| Formula | Space group | System | measured | Functional | Remark | Electron work function [eV] |
|---|---|---|---|---|---|---|
| Zr₅Ti₄Ir₄ | I4/m | (110)-oriented surface, 7.5 Å film | - | r2SCAN+SOC | - | 3.4 |
| CaNi₂Ga₂ | P4/nmm | (100)-oriented surface, 4.1 Å film | - | HISS | doubtful | 2.7 |
| HfSn₄SSe₉ | - | Cl at the Se position (site 2 of 9) in a sheet, 1 in 18 | - | HSE06 | doubtful: the k-mesh, or the interpolation on it, may be too coarse | 5.2 |
| HfMoSi₄ | P4/mmm | (110)-oriented surface, 9.1 Å film | - | r2SCAN | - | 4.2 |
| Ta₅RhPt₄ | P4/mmm | (101)-oriented surface, 11.1 Å film | - | AM05 | - | 4.2 |
| Hf₅CN₄ | I4/mmm | (001)-oriented surface, 11.3 Å film | - | r2SCAN | - | 1.9 |
| LaAuZn₂In | I4̄m2 | (100)-oriented surface, 6.5 Å film | - | r2SCAN | - | 3.6 |
| V₃GaC | Cmcm | (110)-oriented surface, 5.7 Å film | - | r2SCAN | - | 3.7 |
| TaSiC₂ | Cm | (010)-oriented surface, 8.1 Å film | - | HSEsol | - | 4.0 |
| Pd₃Se₂ | R32 | (0001)-oriented surface, 7.8 Å film | - | HSE06 | - | 5.5 |
| PdZrMoSe6 | Cm | sheet, 1 layer | - | MS1 | doubtful | 5.5 |
| FeCoNi | P4/mmm | (110)-oriented surface, 3.5 Å film | - | optPBE-vdW | - | 4.9 |
| LaCuCoP₂ | I4̄m2 | (100)-oriented surface, 7.9 Å film | - | BLYP | - | 3.3 |
| LaCuGa | P6̄2m | (101̄0)-oriented surface, 18.2 Å film | - | BEEF-vdW | - | 3.0 |
| TiPd2In | Fm-3m | (110) surface, 11.2 Å film | - | HSE06 | - | 4.2 |
| TaIr | Pmma | (100)-oriented surface, 13.7 Å film | - | r2SCAN+SOC | - | 4.4 |
| tetragonal CrB | - | (100)-oriented surface, 5.8 Å film | CrB (Cmcm): work function = 3.03 eV (298 K) | PBEsol | - | 4.6 |
| MnFe₂Ga | Fm3̄m | (110)-oriented surface, 7.9 Å film | - | r2SCAN | not the ground state; doubtful | 4.7 |
| Pt7AlGe2 | I4/mmm | (100) surface, 6.0 Å film | - | r2SCAN+D3(BJ)-ATM | - | 5.0 |
| TiRhGe | - | slab cut parallel to the (112̄0) plane, about 9 Å thick (on the ordered crystal's own axes), with Co for the outermost Rh | - | PBEsol | - | 4.5 |
| Ti₃C₂N | Immm | (010)-oriented surface, 8.5 Å film | - | PBEsol | - | 3.8 |
| Ta₄NbC₄ | I4/m | (001)-oriented surface, 6.7 Å film | - | r2SCAN | - | 3.5 |
| BaPt₂Sb₂ | C2/m | (110)-oriented surface, 4.8 Å film | - | HSE03 | - | 3.2 |
| NbW | P4/nmm | (110)-oriented surface, 11.2 Å film | - | r2SCAN+SOC | - | 3.8 |
| Ta₂BSe₂ | R3̄m | nanosheet, 2 layers | - | rVV10 | - | 5.3 |
| Hf₃Ru₂Pd | P4/mmm | (110)-oriented surface, 9.0 Å film | - | r2SCAN+SOC | - | 4.3 |
| ZrTiTe3 | P21/m | (100) surface, 13.5 Å film | - | SCAN+rVV10 | - | 5.0 |
| ZrNbRuC | P6̄m2 | (112̄0)-oriented surface, 6.2 Å film | - | PBEsol | - | 3.6 |
| LaAu2In2 | I4/mmm | (100) surface, 4.4 Å film | - | SOGGA | - | 4.2 |
| ZnMoF₆ | - | Nb at the Mo position in a sheet, 1 in 4 | - | r2SCAN | - | 5.9 |
| La₃RhSe₂ | - | slab cut parallel to the (001) plane, about 9 Å thick (on the ordered crystal's own axes), with Te for the outermost Se | - | PBEsol | - | 3.6 |
| Ag₂TcBr₆ | R3̄ | nanosheet, 1 layer | - | HSE06 | doubtful: the cells may be in different spin or electronic states, so their differences needn't come from the stated change | 6.5 |